1. SbAsTe3 [#62]: rVV10 lowest zone-centre optic mode frequency (negative when imaginary) 18.27 cm⁻¹
2. kaliochalcite (KH3Cu2S2O10): r2SCAN largest single-site spin moment (m_max) 0.726 Bohr magnetons